Calculations on H at an interstitial site in amorphous In-Sn oxide (In:Sn = 1:1 at. ratio) with DD-PBE0 (remark: a learned potential made the glass; not checked against measurements) yield a standard deviation over sites of the lowest single-hop barrier (charge +1, the proton moves to another O) of 0.37 eV. With DD-PBE0, we obtain for one F atom replacing one O atom in amorphous Ga-Zn oxide (Ga:Zn atomic ratio 2:1) (remark: a learned potential made the glass; not checked against measurements; a lower hop is often missed; one hop doesn't show how mobile it is) a standard deviation over sites of the lowest single-hop barrier (charge +1, F moves to another place) of 0.37 eV. With DD-PBE0, we obtain for Cl_O in low-density a-InGaZnO₄ (5.53 g/cm³) (remark: a learned potential made the glass; not checked against measurements; a lower hop is often missed; one hop doesn't show how mobile it is; the sites that gave a value needn't be typical) a standard deviation over sites of the lowest single-hop barrier (charge +1, Cl moves to another place) of 0.47 eV. Calculations on H at an interstitial site in amorphous In-Ge oxide (In:Ge = 5:1 at. ratio) with r2SCAN meta-GGA (remark: a learned potential made the glass; not checked against measurements) yield a standard deviation over sites of the lowest single-hop barrier (charge +1, the proton moves to another O) of 0.26 eV. Calculations on O at an interstitial site in amorphous In-Zn oxide (In:Zn = 1:1 at. ratio) with HSE06 (relaxed in HSE06) (remark: a learned potential made the glass; not checked against measurements; it may sooner change its charge at most sites; a lower hop is often missed; the sites that gave a value needn't be typical) yield a standard deviation over sites of the lowest single-hop barrier (charge -2, the spare oxide ion moves on) of 0.25 eV. Calculations on V_O in a-In-Al-Zn-O (In:Al:Zn = 3:1:2) with HSE06 (relaxed in HSE06) (remark: a learned potential made the glass; not checked against measurements) yield a standard deviation over sites of the lowest single-hop barrier (charge +2, the vacancy moves) of 0.23 eV. Calculations on V_O in a-In-Sn-O (In:Sn = 5:1) with HSE06 hybrid DFT (remark: a learned potential made the glass; not checked against measurements) yield a standard deviation over sites of the lowest single-hop barrier (charge +2, the vacancy moves) of 0.42 eV. With r2SCAN meta-GGA, we obtain for an O vacancy holding one H in amorphous In-Nb oxide (In:Nb = 5:1) (remark: a learned potential made the glass; not checked against measurements) a standard deviation over sites of the lowest single-hop barrier (charge +1, from H on metal to a hydroxyl) of 0.91 eV and a standard deviation over sites of the lowest single-hop barrier (charge +1, H moves among the metals) of 0.62 eV. Calculations on O at an interstitial site in amorphous Ga-Zn oxide (Ga:Zn = 1:1 at. ratio) with HISS (remark: a learned potential made the glass; not checked against measurements; it may sooner change its charge at most sites; a lower hop is often missed) yield a standard deviation over sites of the lowest single-hop barrier (charge 0, the O-O bond passes to another pair of O) of 0.23 eV. Calculations on chlorine incorporated in place of oxygen in the amorphous In₂O₃ network with HSE06 (relaxed in HSE06) (remark: a learned potential made the glass; not checked against measurements; a lower hop is often missed; one hop doesn't show how mobile it is) yield a standard deviation over sites of the lowest single-hop barrier (charge +1, Cl moves to another place) of 0.33 eV. With DD-PBE0, we obtain for a-In-Ga-Zn-O (In:Ga:Zn = 1:1:4) containing an O_i defect (remark: a learned potential made the glass; not checked against measurements; it may sooner change its charge at most sites; a lower hop is often missed) a standard deviation over sites of the lowest single-hop barrier (charge 0, the O-O bond passes to another pair of O) of 0.36 eV. With HSE06 (relaxed in HSE06), we obtain for H_O in a-InGaSnZnO (In:Ga:Sn:Zn = 2:1:1:2) (remark: a learned potential made the glass; not checked against measurements; in r2SCAN it would probably ionise first at some sites) a standard deviation over sites of the lowest single-hop barrier (charge +1, from H on metal to a hydroxyl) of 0.30 eV. Calculations on O at an interstitial site in amorphous In-Zn oxide (In:Zn = 1:3 at. ratio) with HSE06 hybrid DFT (remark: a learned potential made the glass; not checked against measurements; it may sooner change its charge at most sites; a lower hop is often missed) yield a standard deviation over sites of the lowest single-hop barrier (charge 0, the O-O bond passes to another pair of O) of 0.25 eV. Calculations on H at an interstitial site in amorphous In-Y oxide (In:Y = 5:1 at. ratio) with HSE06 hybrid DFT (remark: a learned potential made the glass; not checked against measurements; only 4 of 12 sites gave a value; a larger cell would probably lower r2SCAN's barrier at some sites) yield a standard deviation over sites of the lowest single-hop barrier (charge -1, from H on metal to a hydroxyl) of 0.43 eV. Calculations on interstitial Cl in amorphous In-Ga oxide (In:Ga = 1:5) with HISS (remark: a learned potential made the glass; not checked against measurements; a lower hop is often missed; one hop doesn't show how mobile it is) yield a standard deviation over sites of the lowest single-hop barrier (charge -1, Cl moves to another place) of 0.78 eV. With HSE06 hybrid DFT, we obtain for an O vacancy holding one H in amorphous In-Si-Zn oxide (In:Si:Zn = 3:1:2) (remark: a learned potential made the glass; not checked against measurements) a standard deviation over sites of the lowest single-hop barrier (charge +1, from H on metal to a hydroxyl) of 0.31 eV and a standard deviation over sites of the lowest single-hop barrier (charge +1, H moves among the metals) of 0.58 eV.